compound	symmetry	case	theory	result
Pb2Hg4STe5	P3m1	on the lattice of Cd2Hg4STe5	DFT (PBEsol)	lowest zone-center optical phonon frequency (negative if imaginary) -28.15 1/cm
In3Ga3As4Bi2	P3m1	-	PET-MAD-S 1.6 (machine-learned potential)	lowest zone-center optical phonon frequency (negative if imaginary) 23.12 1/cm
SbO2At	Cmcm	+1% biaxial strain in the (001) plane	r2SCAN+D3(BJ)	lowest zone-center optical phonon frequency (negative if imaginary) -34.09 1/cm
AgPN2	I-42d	at 8 GPa	DFT (r2SCAN)	lowest zone-center optical phonon frequency (negative if imaginary) 103.6 1/cm; mean high-frequency relative permittivity 5.495; orientationally averaged refractive index in the long-wavelength limit 2.344; optical anisotropy Δn (ne − no) -0.060
MnFeNiGa	F-43m	at 2.5 GPa	MACE-MPA-0 (machine-learned potential)	lowest zone-center optical phonon frequency (negative if imaginary) 212.6 1/cm
Zr5Zn	P-62m	-	hybrid DFT (HSE06)	lowest zone-center optical phonon frequency (negative if imaginary) 65.39 1/cm
In2GaAl2N5	R3m	+2% uniaxial strain along [1-100], other dimensions held	DFT (PBEsol)	lowest zone-center optical phonon frequency (negative if imaginary) 61.83 1/cm
Si3C	Imm2	-	PET-OMat-S (machine-learned potential)	lowest zone-center optical phonon frequency (negative if imaginary) 96.25 1/cm
Cs2P2SO5	Imm2	-	DFT (r2SCAN)	lowest zone-center optical phonon frequency (negative if imaginary) -37.12 1/cm; mean high-frequency relative permittivity 2.316; orientationally averaged refractive index in the long-wavelength limit 1.522
Cs2SeCl4Br2	I4/mmm	-	DFT (r2SCAN)	lowest zone-center optical phonon frequency (negative if imaginary) 41.20 1/cm; mean high-frequency relative permittivity 3.465; orientationally averaged refractive index in the long-wavelength limit 1.861; optical anisotropy Δn (ne − no) 0.104
Mg3Au2Cu	Cmmm	-	PET-OMat-S (machine-learned potential)	lowest zone-center optical phonon frequency (negative if imaginary) 40.81 1/cm
Nb3Ru2Mo4	P-3m1	-	MACE-MPA-0 (machine-learned potential)	lowest zone-center optical phonon frequency (negative if imaginary) 99.70 1/cm